crystal & symmetry & case & theory & remark & result \\
\hline
TbGa2 & P6/mmm & Ga migration by the interstitial mechanism, path: the easiest that leads in all three directions & r2SCAN on a learned potential's paths & - & migration energy for three-dimensional diffusion 0.94 eV \\
Bi$_2$S$_{1.875}$Se$_{1.125}$ & Pnma & random solid solution & r2SCAN+rVV10 & - & average volume per atom 26.4 Å³/atom \\
SrZnAsF & P4/nmm & (102) surface, ending in ZnF over As, from the bulk band edges & r²SCAN & - & conduction band minimum below the vacuum level 2.65 eV \\
silicon pyrophosphate (SiP$_2$O$_7$) & P6$_3$/m & vanadium on the Si site & r2SCAN with HSE06 band edges & - & E(0/+) - E$_{VBM}$ 2.15 eV; E$_{CBM}$ - E(0/+) 6.04 eV; E(-/0) - E$_{VBM}$ 3.98 eV; E$_{CBM}$ - E(-/0) 4.20 eV; E(2-/-) - E$_{VBM}$ 6.85 eV; E$_{CBM}$ - E(2-/-) 1.33 eV \\
Na$_2$UO$_2$(BO$_3$) & Cmcm & (100) facet, terminated by Na (out of NaO), with O (out of NaO) and UO$_3$B beneath, from the bulk band edges & HSE & - & ionization potential 2.79 eV \\
Cs$_2$PuAs$_2$O$_6$ & C2/m & - & r2SCAN+rVV10 & - & energy above hull (E$_{hull}$) 84 meV per atom; E$_{coh}$ per atom 4.71 eV atom⁻¹; ρ$_{calc}$ 5.57 g cm⁻³; formation energy with SOC -2.132 eV atom⁻¹ \\
zinc-blende indium phosphide & - & Cl$_\text{i}$ diffusion, q = +1 & RPA+ on HSE06's orbitals & not checked against measurements & 3D migration barrier 1.22 eV \\
magnesium tantalate (MgTa$_2$O$_6$) & P4$_2$/mnm & Al$_\text{Mg}$ & r2SCAN with HSE06 band edges & further charges may be stable & unpaired-spin count for q = +1 0.00; unpaired-spin count for q = 0 1 \\
C$_{26}$H$_{28}$CdN$_4$O$_8$ (-111) surface & P-1 & H-terminated, with H (out of C$_3$H), C, HO (out of H$_2$O$_2$N), H (out of CH$_3$), CH$_2$ (out of CH$_3$), H, HO, HON (out of H$_2$O$_2$N), CH, H, CH$_2$, 3 C (out of C$_3$H), N, C$_3$H and 3 C beneath & r2SCAN+rVV10 & - & shift of the outer H atoms toward the vacuum, relative to the slab midplane -0.41 Å \\
Sr2ZnN2 & I4/mmm & Al on Zn's site & HSE & - & E(0/+) - E$_{VBM}$ 1.03 eV; E$_{CBM}$ - E(0/+) 0.64 eV; E(-/0) - E$_{VBM}$ 1.61 eV; E$_{CBM}$ - E(-/0) 0.06 eV \\
PdGeSeS$_2$ & C2/m & V$_\text{Se}$ & HSE & further charges may be stable & E(-/0) - E$_{VBM}$ 1.66 eV; E$_{CBM}$ - E(-/0) 0.39 eV; E(2-/-) - E$_{VBM}$ 1.89 eV; E$_{CBM}$ - E(2-/-) 0.15 eV \\
SnV$_4$S$_8$ (100) surface & F-43m & terminated by 2 S, with 2 S and 2 V beneath & r²SCAN & - & shift of the outer S atoms toward the vacuum, relative to the slab midplane 0.03 Å \\
MgSiP2 & Pna21 & (110) surface, ending in MgP over Mg, from the bulk band edges & r²SCAN & - & conduction band minimum below the vacuum level 3.30 eV \\
Zn$_2$GeSiP$_4$ & I-4 & Fe$_\text{Zn}$, Wyckoff position 2c at (0, 0.5, 0.25), growth conditions giving the defect its lowest formation energy & r2SCAN with HSE06 band edges & - & formation energy with the Fermi level at midgap 1.16 eV \\
PbSb2O6-type SrSb2O6 & P-31m & (10-10) surface, ending in half a plane of SrO2 over Sb & r²SCAN & - & calculated E$_{gap}$ at the surface 2.86 eV \\
SnBr2 & Pnma & Sn migration by the vacancy mechanism, charge: 2, path: the easiest & HSE06 on a learned potential's paths & - & migration barrier 0.89 eV \\